DFT results

Formula & Space group & Case & Theory & Remark & Formation energy [eV atom⁻¹] & experiment \\
\hline
MgInCH & P4/mmm & - & DFT (PBE) & - & 0.54 & - \\
W3MoFe8 & P3m1 & - & DFT (r2SCAN) & doubtful: it includes the strain energy of another functional's geometry & 0.18 & - \\
Ag2CuBr3 & P-3m1 & - & PET-MAD-S 1.6 (machine-learned potential) & - & -0.45 & - \\
wurtzite SiGe & P63mc & wurtzite starting geometry & PET-MAD-S 1.6 (machine-learned potential) & - & 0.03 & - \\
D03 Cu3Al & - & - & DFT (r2SCAN) & - & -0.18 & Cu3Al (phase not stated): formation enthalpy = -16.8 kcal/mol (298 K) \\
Al3B3N4Sb2 & Cm & - & PET-OMAD-S (machine-learned potential) & - & -0.35 & - \\
TaMoS4 & - & 2D slab & DFT (PBEsol) & doubtful: it includes the strain energy of another functional's geometry & -1.02 & - \\
Hf2Zr2C3N & R3m & - & DFT (PBEsol) & doubtful: it includes the strain energy of another functional's geometry & -1.25 & - \\
AuCuZn2Si2 & F222 & - & MACE-MPA-0 (machine-learned potential) & - & 0.10 & - \\
InGa3O6 & Cm & - & DFT (PBE) & doubtful: it includes the strain energy of another functional's geometry & -1.64 & - \\
Pt2SSe3 & P-3m1 & P-3m1 configuration, 12% heteroatomic pairs & MACE-MPA-0 (machine-learned potential) & doubtful: it includes the strain energy of another functional's geometry & -0.31 & - \\
AlB3Sb4 & P-6m2 & - & DFT (LDA) & - & 0.99 & - \\
ScAlN2 & R-3m & - & rev-vdW-DF2 & doubtful: it includes the strain energy of another functional's geometry & -1.74 & - \\
double perovskite Ba2CaMoO6 & - & - & DFT (PBE) & - & -2.70 & - \\
CaPbSn2O6 & P4/mmm & - & SevenNet-0+D3(BJ) (machine-learned potential) & - & -1.87 & - \\
Rb8GaNbO8 & C2/m & - & DFT (PBE) & - & -1.43 & - \\